Na3BrI2 (110) surface [I4/mmm, #139], thickness t = 12.6 Å
functional: r²SCAN
surface formation energy: 0.12 J/m2

Cs2CdGeTe4 (100) surface [I-42m, #121], thickness t = 18.0 Å
functional: r²SCAN
surface formation energy: 0.19 J/m2

ScAl2Si2 (0001) surface [P-3m1, #164], thickness t = 6.2 Å
functional: GGA-PBEsol
surface formation energy: 1.10 J/m2

Ta2Nb5 (110) surface [I4/mmm, #139], thickness t = 6.9 Å
functional: HSE06
remark: doubtful: it includes the strain energy of another functional's geometry
surface formation energy: 2.37 J/m2